Be$_{3}$Zn$_{3}$S$_{4}$Se$_{2}$ in Cm (-0.5% uniaxial strain along [001]) was studied in HSE06@PBE, where its calculated band gap equals 3.9 eV.